{"formula": "monoclinic FePS", "sg": "P2_1/c, no. 14", "case": "electrons in the conduction band", "xc": "r²SCAN + SOC", "remark": "The undoped crystal's own electrons and holes change the coefficient by 10 μV/K or more up to 10¹⁸ per cm³ at 600 K and up to 10²⁰ at 900 K, and the second set's often at heavier doping and lower temperature too. Those values hang on the gap, and on giving electrons and holes the same relaxation time. r2SCAN usually makes a gap too narrow", "thermopower at 900 K for a doping level of 1e+18 cm⁻³ [μV/K]": -81, "thermopower at 900 K for a doping level of 1e+19 cm⁻³ [μV/K]": -197, "thermopower at 900 K for a doping level of 1e+20 cm⁻³ [μV/K]": -341, "thermopower at 900 K for a doping level of 1e+21 cm⁻³ [μV/K]": -181}
{"formula": "chalcopyrite GaAs0.5P0.5", "case": "p-type conduction", "xc": "r²SCAN + SOC", "thermopower at 900 K for a doping level of 1e+18 cm⁻³ [μV/K]": 653, "thermopower at 900 K for a doping level of 1e+19 cm⁻³ [μV/K]": 456, "thermopower at 900 K for a doping level of 1e+20 cm⁻³ [μV/K]": 267, "thermopower at 900 K for a doping level of 1e+21 cm⁻³ [μV/K]": 112}